Calculated properties

At the DFT-PBE level, Mn2NF in No. 166 (remark: not the ground state) shows a density of states within about 0.2 eV of the Fermi level of 0.534 states/eV per atom, a mean Fermi velocity of 2.596 10⁵ m/s and a largest spin moment on one atom of 2.902 μB. At the PET-OMat-S (machine-learned potential) level, PtCo2Ni in No. 156 shows a formation energy of 0.0 eV per atom. According to MACE-MPA-0 (machine-learned potential), W3Ag in No. 166 has a volume of 16 Å³ per atom. According to DFT-PBEsol, Ga3AlAs3Sb in No. 8 (sheared by +5.4% between the [010] and [100] axes) has a computed band gap of 0.3 eV. According to DFT-PBEsol, anatase-type ZrO2 in I41/amd (+3% biaxial strain in the (001) plane, other dimensions held) (remark: without LO-TO splitting) has a highest zone-center phonon frequency of 530 cm⁻¹. When unstrained ZrO2 (monoclinic, P21/c) is measured, the highest zone-centre phonon is 757 cm⁻¹ (highest Raman-active mode, Raman spectroscopy). At the DFT-PBEsol level, Ta3Nb2C5 in No. 8 shows a volume of 11 Å³ per atom. At the MACE-MPA-0 (machine-learned potential) level, SiSn in No. 51 (uniaxial strain ε = -3% along [010]) shows a volume of 27 Å³ per atom. According to DFT-PBE, Mg4SnSiO8 in No. 10 (under 3 GPa) has a mean electron effective mass of 0.36 electron masses.